Computed values

InGa2Al2As5 (space group Cm); DFT (LDA) (remark: doubtful: it includes the strain energy of another functional's geometry); formation energy referenced to the C2/m phases of In3Al2As5 and Ga3Al2As5: 6.014 meV atom⁻¹